First-principles data

Q: What does MN12-L give for Mg₄Pt₂Ag (R3̄m) (-1.6% biaxial strain in the (0001) plane)?
A: The density of states within about 0.2 eV of the Fermi energy is 0.360 states/eV per atom.